First-principles data

Q: What does RPBE-D3//r2SCAN+rVV10 give for CO on fluorinated α-Al₂O₃(0001) with 5.1 nm⁻² terminal F and 5.1 nm⁻² bridging F (intact molecule, surface coverage 0.73 nm^-2) (remark: not checked against measurements)?
A: The electronic adsorption energy ΔE_ads, exothermic negative is -0.27 eV.

Q: What does RPBE-D3//r2SCAN+rVV10 give for OH/GaAs(100)(2×2) with As–S dimer termination (intact molecule, surface coverage 0.78 nm^-2) (remark: not checked against measurements; a self-trapped state could be lower; the gap nearly closes, so it's sensitive to the cell and method; a bond of the surface opens)?
A: The electronic adsorption energy ΔE_ads, exothermic negative is -2.05 eV.

Q: What does HSE06-D3//r2SCAN+rVV10 give for adsorbed NF₃ on clean MgO(100) (intact molecule, surface coverage 0.71 nm^-2) (remark: not checked against measurements; at best metastable, as a reacted form is lower in r2SCAN+rVV10)?
A: The electronic adsorption energy ΔE_ads, exothermic negative is -0.29 eV.

Q: What does optB88-vdW//rev-vdW-DF2 give for Ru(acac)2(CO)2 adsorbed on Ru(10-15) precovered with 10.6 B per nm² (1.69 nm² cell, acac: acetylacetonate) (remark: the same calculation in rev-vdW-DF2 missed its lab check on clean surfaces; the surface itself rearranges; the search may have missed a lower arrangement of the layer)?
A: The adsorbate binding energy (negative = attractive) is -2.86 eV.